First-principles data

| Compound | Space group | System | Functional | Remark | Result |
|---|---|---|---|---|---|
| hexagonal La2O3 | #164 | O vacancy complexed with an Y atom occupying a La lattice site, charge +2, on the O site with 4 La at 2.37 to 2.45 Å, atom: O with 1 Y at 2.39 Å and 5 La at 2.67 to 3.03 Å, 2.4 Å from the defect | r2SCAN ΔSCF | such values missed their lab check | core-level O 1s binding-energy shift (relative to the same site in the perfect crystal) 0.28 eV; core-level O 1s binding-energy shift (relative to the mean over O's sites in the perfect crystal) 0.02 eV; initial-state part of the O 1s shift (relative to the same site in the perfect crystal) 0.21 eV; final-state (screening) part of the O 1s shift (relative to the same site in the perfect crystal) 0.07 eV |
| alpha-Al2O3 | - | O interstitial complexed with a La atom occupying an Al lattice site, charge -2, atom: O with 4 Al at 1.86 to 1.90 Å and 4 O at 2.19 to 2.40 Å, part of the defect | PBEsol ΔSCF on r2SCAN geometries | such values missed their lab check | core-level O 1s binding-energy shift (relative to the perfect crystal) -2.02 eV |
| amorphous In-Ga-Zn-O (In:Ga:Zn = 2:1:3) | - | random atom, no defects | LAK ΔSCF on r2SCAN geometries | not checked against measurements; a learned potential made the glass | core-level O 1s binding-energy shift (relative to its element's mean in the defect-free film, mean over 56 sites) 0.02 eV; core-level O 1s binding-energy shift (relative to its element's mean in the defect-free film, lowest of 56 sites) -1.17 eV; core-level O 1s binding-energy shift (relative to its element's mean in the defect-free film, highest of 56 sites) 0.83 eV; scatter (1σ) of the core-level O 1s binding-energy shift (over 56 sites) 0.41 eV; core-level O 1s binding-energy shift (relative to its element's mean in the defect-free film, mean over the 3 sites where it's bonded to 1 Ga and 2 Zn) -0.05 eV; core-level O 1s binding-energy shift (relative to its element's mean in the defect-free film, mean over the 3 sites where it's bonded to 1 Ga and 3 Zn) 0.38 eV |
| (010)-oriented monoclinic HfO2 between (110)-oriented molybdenum electrodes with an additional 5.6 oxygen atoms per square nanometre | - | O atom (bonded to 2 Hf at 2.08 Å and 2 Mo at 2.27 to 2.41 Å; 2.4 Å from the defect's centre; 1.9 Å into the monoclinic HfO2(010) from the electrode's outer plane) at an O vacancy (4.3 Å into the monoclinic HfO2(010) from the electrode's outer plane) in a stack | LAK ΔSCF on r2SCAN geometries | atoms' shifts narrowly missed their lab check; one small model of the interface; a lower structure may be missing; the shift's zero is unsure by a few tenths of an eV | core-level O 1s binding-energy shift (relative to the mean line 3 to 5.5 Å from the metal in the monoclinic HfO2(010) without the defect) -0.31 eV |
| zircon-type HfSiO4 | - | Bi atom occupying a Hf lattice site, charge -1, atom: O with 1 Si at 1.60 Å, 1 Hf at 2.15 Å and 1 Bi at 2.28 Å, 2.3 Å from the defect | PBEsol ΔSCF on r2SCAN geometries | such values missed their lab check | core-level O 1s binding-energy shift (relative to the perfect crystal) -0.72 eV |
| HfO2 on InGaZn4O7 (both amorphous) | - | O atom (bonded to 1 H at 1.02 Å, 1 Ga at 1.84 Å and 1 Hf at 2.15 Å; bonded to the added H; at the interface) at an O vacancy with added 2 H (charge +4; 1.8 Å into the amorphous HfO2 from the interface) in a stack | PBEsol ΔSCF on HSE06 geometries | atoms' shifts narrowly missed their lab check; one small model of the interface; includes a wider rearrangement of the stack; the passivant doesn't stay bonded at the defect | core-level O 1s binding-energy shift (relative to the same atom without the defect) 1.71 eV; initial-state part of the O 1s shift (relative to the same atom without the defect) 1.13 eV; final-state (screening) part of the O 1s shift (relative to the same atom without the defect) 0.58 eV |
| amorphous InGaZnO4 | - | O atom (of those within 4 Å) whose 1s level changes most at interstitial H (charge -1) | r2SCAN ΔSCF | not checked against measurements; a learned potential made the glass; without the cell's charged background, about 0.2 eV higher per unit of positive charge; some sites aren't minima in HSE06; some sites include a lasting rearrangement of the glass; most sites probably have a lower form | core-level O 1s binding-energy shift (relative to its element's mean in the defect-free film, mean over the 4 sites where it's bonded to 1 In and 2 Ga) 0.29 eV; core-level O 1s binding-energy shift (relative to its element's mean in the defect-free film, mean over the 5 sites where it's bonded to 1 In, 1 Ga and 1 Zn) -0.35 eV |
| amorphous Ga-Zn oxide (Ga:Zn = 5:1) | - | O atom (of a hydroxyl; neighbours Ga at 1.94 Å (which has 3 O), Ga at 2.03 Å (6 O), Zn at 2.10 Å (5 O); H at 1.019 Å; 1.02 Å from the defect) at interstitial H (charge -1; as a hydroxyl; nearest metals Zn at 2.5 Å, Ga at 2.5 Å, Ga at 2.6 Å, Ga at 2.6 Å and Ga at 2.8 Å) | HSE06 ΔSCF on r2SCAN geometries | a learned potential made the glass; metals trap two of the electrons; without the cell's charged background, about 0.2 eV higher per unit of positive charge | core-level O 1s binding-energy shift (relative to its element's mean in the defect-free film) 0.48 eV |
| HfO2/SiO2 on s-Si0.5Ge0.5(001) (pseudomorphic to Si) | - | O atom (bonded to 2 Si at 1.61 to 1.63 Å with an angle of 147°; 2.6 Å into the amorphous SiO2 from the Si0.5Ge0.5/SiO2 interface at the channel's lower face) in a stack | r2SCAN ΔSCF on HSE06 geometries | atoms' shifts narrowly missed their lab check; one small model of the interface; the alloy is an ordered stand-in | core-level O 1s binding-energy shift (relative to the mean line inside the amorphous SiO2 on the channel's upper face) -0.08 eV |
| Ge(001)–GeO2 interface | - | O atom (bonded to 1 H at 1.00 Å and 2 Ge at 1.85 to 1.93 Å; bonded to the added H; 1.7 Å into the amorphous GeO2 from the interface) at interstitial H (charge +1; 1.7 Å into the amorphous GeO2 from the interface) in a stack | r2SCAN ΔSCF on HSE06 geometries | atoms' shifts narrowly missed their lab check; one small model of the interface | core-level O 1s binding-energy shift (relative to the mean line inside the amorphous GeO2 without the defect) 1.95 eV |
| HfO2/SiO2 on Si(110) | - | O atom (bonded to 3 Hf at 2.03 to 2.29 Å; 2.4 Å from the defect's centre; 3.2 Å into the amorphous HfO2 from the SiO2/HfO2 interface nearest the channel's upper face) at an O vacancy (charge 0; 2.9 Å into the amorphous HfO2 from the SiO2/HfO2 interface nearest the channel's upper face) in a stack | HSE06 ΔSCF | atoms' shifts narrowly missed their lab check; one small model of the interface; not converged with the cell's size | core-level O 1s binding-energy shift (relative to the same atom without the defect) -0.13 eV |
| amorphous SiO2 surface with Si-CH3 species at an areal density of 4.1 nm⁻² | - | O atom (in NO; bonded to N, and to Si of the surface) of reacted NO (turned into CH3NO (with CH3 from the slab, on Si)), coverage = 0.69/nm2 | r2SCAN ΔSCF on r2SCAN+rVV10 geometries | not checked against measurements; one small patch, and a learned potential made the glass; other products may be lower | core-level O 1s binding-energy shift (relative to O bonded to 2 H in gaseous H2O) -1.62 eV; initial-state part of the O 1s shift (relative to O bonded to 2 H in gaseous H2O) 1.12 eV; final-state (screening) part of the O 1s shift (relative to O bonded to 2 H in gaseous H2O) -2.74 eV |
| HfO2 on Al2O3 (both amorphous) | - | O atom (bonded to 1 H at 1.01 Å, 1 Al at 1.88 Å and 2 Hf at 2.33 to 2.47 Å; bonded to the added H; 1.1 Å into the amorphous HfO2 from the interface) at interstitial H (charge +1; 0.7 Å into the amorphous HfO2 from the interface) in a stack | HSE06 ΔSCF | atoms' shifts narrowly missed their lab check; one small model of the interface; includes a wider rearrangement of the stack | core-level O 1s binding-energy shift (relative to the same atom without the defect) 1.54 eV |
| orthorhombic Hf0.5Zr0.5O2(100) film on an amorphous SiO2 substrate | - | O atom (bonded to 2 Hf at 2.06 to 2.59 Å and 2 Zr at 2.07 to 2.15 Å; 2.8 Å from the defect's centre; 2.9 Å into the orthorhombic Hf0.5Zr0.5O2 from the interface) at an O vacancy (charge +1; spin moment 1 μB; 4.5 Å into the orthorhombic Hf0.5Zr0.5O2 from the interface) in a stack | PBEsol ΔSCF on HSE06 geometries | atoms' shifts narrowly missed their lab check; one small model of the interface; the alloy is an ordered stand-in; the mean of any spin-split line | core-level O 1s binding-energy shift (relative to the same atom without the defect) 0.20 eV |
| a-In-Ga-O (cation ratio In:Ga = 1:5) | - | O atom (neighbours Ga at 1.87 Å (which has 4 O), Ga at 1.97 Å (4 O), In at 2.27 Å (5 O), In at 2.47 Å (6 O); 1.48 Å from the defect) at an O vacancy (charge +2; the missing O was bonded to 3 Ga; nearest metals Ga at 1.6 Å, Ga at 2.0 Å, Ga at 2.1 Å, In at 2.9 Å and Ga at 3.6 Å) | LAK ΔSCF on r2SCAN geometries | not checked against measurements; a learned potential made the glass; without the cell's charged background, about 0.2 eV higher per unit of positive charge | core-level O 1s binding-energy shift (relative to its element's mean in the defect-free film) 0.71 eV |
| Al2O3 on Al0.25Ga0.75N(0001) | - | O atom (bonded to 3 Al at 1.76 to 2.08 Å; 2.8 Å from the defect's centre; 5.1 Å into the amorphous Al2O3 from the interface at the Ga face (0001) of Al0.25Ga0.75N) at an O vacancy (charge 0; 3.6 Å into the amorphous Al2O3 from the interface at the Ga face (0001) of Al0.25Ga0.75N) in a stack | PBEsol ΔSCF on HSE06 geometries | atoms' shifts narrowly missed their lab check; one small model of the interface; the glass has partly ordered | core-level O 1s binding-energy shift (relative to the mean line inside the amorphous Al2O3 without the defect) -0.67 eV; initial-state part of the O 1s shift (relative to the mean line inside the amorphous Al2O3 without the defect) -0.48 eV; final-state (screening) part of the O 1s shift (relative to the mean line inside the amorphous Al2O3 without the defect) -0.19 eV |